Relaxed structures from a DFT study of these cases:
- solid Cd(C6H12N2)(Me)2 (C6H12N2 has SMILES C1CN2CCN1CC2); molecular crystal
- gaseous Cd(C6H12N2)(Me)2 (C6H12N2 has SMILES C1CN2CCN1CC2)

They can include metastable forms, forms that only their symmetry keeps from distorting, and reference structures, such as a clean host or a free molecule. Many lattices were held, and may come from another functional.

The crystal (CdC8H18N2), relaxed in rev-vdW-DF2 with the lattice free:
{"group": "Pnma", "cell": {"a": 12.244, "b": 12.325, "c": 6.651}, "sites": [["C", "4c", 0.0546, 0.25, 0.5797], ["C", "4c", 0.158, 0.25, 0.7145], ["C", "8d", 0.0441, 0.6524, 0.1656], ["C", "8d", 0.0595, 0.1524, 0.9704], ["C", "8d", 0.1757, 0.5758, 0.6501], ["Cd", "4c", 0.1878, 0.75, 0.614], ["H", "8d", 0.0371, 0.1538, 0.131], ["H", "8d", 0.0463, 0.5805, 0.2644], ["H", "8d", 0.0521, 0.1774, 0.4826], ["H", "8d", 0.0933, 0.5513, 0.6985], ["H", "8d", 0.1108, 0.0806, 0.9432], ["H", "8d", 0.1192, 0.6524, 0.0738], ["H", "8d", 0.1926, 0.5364, 0.5045], ["H", "8d", 0.2083, 0.1773, 0.6873], ["H", "8d", 0.2352, 0.5451, 0.7606], ["N", "4c", 0.0452, 0.75, 0.2949], ["N", "4c", 0.1261, 0.25, 0.929]]}

A free molecule (8 C, 1 Cd, 18 H and 2 N atoms), relaxed in rev-vdW-DF2:
29
pbc="F F F"
H -1.55 -2.713 1.941
H -2.491 -1.216 2.173
H -3.316 -2.722 1.696
H -1.149 -1.689 -3.059
H -2.09 -0.191 -2.828
H -2.931 -1.738 -3.11
H 0.573 2.75 1.521
H 0.713 3.106 -0.218
H 2.168 1.803 -1.591
H 3.115 0.476 -0.876
H 1.842 0.969 2.48
H 2.928 -0.002 1.457
H -1.06 1.603 -0.67
H -1.2 1.246 1.072
H 0.397 0.294 -2.045
H 1.344 -1.031 -1.33
H 0.07 -0.541 2.031
H 1.157 -1.511 1.01
N 1.964 1.58 0.481
Cd -2.091 -1.613 -0.498
C -2.401 -2.128 1.563
C -2.067 -1.272 -2.617
C 0.679 2.292 0.524
C 2.138 0.985 -0.853
C 1.95 0.506 1.486
C -0.493 1.304 0.228
C 0.973 -0.008 -1.156
C 0.784 -0.489 1.195
N 0.044 -0.052 -0.007

A free molecule (8 C, 1 Cd, 18 H and 2 N atoms), relaxed in rev-vdW-DF2:
29
pbc="F F F"
H -1.588 -1.246 -3.076
H -3.361 -1.15 -2.924
H -2.359 0.28 -2.566
H -2.369 -1.339 2.295
H -1.511 -2.821 1.794
H -3.292 -2.754 1.726
H 0.897 2.612 1.616
H 0.938 3.049 -0.11
H 2.19 1.722 -1.65
H 3.071 0.285 -1.074
H 2.079 0.685 2.386
H 3.015 -0.304 1.239
H -0.981 1.715 -0.491
H -1.014 1.267 1.235
H 0.269 0.39 -2.044
H 1.154 -1.047 -1.481
H 0.173 -0.669 1.992
H 1.106 -1.649 0.837
N 2.112 1.398 0.418
Cd -2.242 -1.418 -0.431
C -2.411 -0.817 -2.485
C -2.373 -2.172 1.575
C 0.894 2.201 0.593
C 2.143 0.868 -0.954
C 2.084 0.272 1.364
C -0.371 1.322 0.34
C 0.882 -0.01 -1.222
C 0.827 -0.616 1.107
N 0.039 -0.054 -0.009
